Calculated properties

| Crystal | Space group | Theory | Result |
|---|---|---|---|
| TaMnB | Pnma | r²SCAN | formation energy per atom -0.5 eV/atom |
| Li5CuF6 | C2/m | HSE | calculated Eg^dir 4.27 eV; mass density 3.32 g/cm³; formation energy with respect to competing phases 93 meV per atom |
| HfGeS3 | P21/m | HSE06+D3 | calculated Eg^dir 1.17 eV; mass density 5.47 g/cm³ |
| AcAlF6 | R-3m | G0W0 with the Bethe-Salpeter equation (from r2SCAN) | calculated optical bandgap at the G0W0/BSE level 11.06 eV; lowest direct excitonic transition energy from G₀W₀ and the Bethe–Salpeter equation 11.06 eV; calculated Eb of the optical-gap exciton 1.07 eV |